First-principles data

[B3LYP-D4/C-PCM] third transition state for Ga–P bond cleavage in Ga(OH)2(H2O)-PH2 (GaP cluster model) by H3PO4 in water, 3 further explicit waters, etchant at 1 mol/L, a path on which the metal first binds the new group; at this point: Ga-P breaks: internuclear distance of the scissile Ga–P bond to the leaving group = 3.182 Å, imag. freq. (abs. value) = 43 cm^-1
[RPBE] Bi at the Σ5 (210)[001] symmetric tilt grain boundary in fcc Al, one solute atom per 0.89 nm² (remark: the same calculation in r2SCAN missed its lab check): minimum segregation energy over all sites, relative to a substitutional site in bulk Al (negative if bound) = -1.12 eV
[HSE06] Cl_i in low-density a-InGaZnO4 (ρ = 5.24 g/cm³), where at charge -1 it settles as chloride, Cl forming a 2.41 Å bond to Zn and a 2.63 Å bond to In, Fermi level at the bottom of the conduction band, ½Cl2 as the reference state (remark: a learned potential made the glass; not checked against measurements; one site in one model): formation energy at charge -1 = -1.20 eV
[HSE06] alpha-Al2O3 (space group R-3c), point defect Ge_Al, charge 0, spin 1/2, about C3 symmetry, nucleus: O with 4 Al at 1.84 to 1.99 Å, 4.18 Å from the atom with the most spin, mean of 3 alike (remark: this charge is never the stable one): local p-channel spin population (PAW-sphere projection) = 0.003 electrons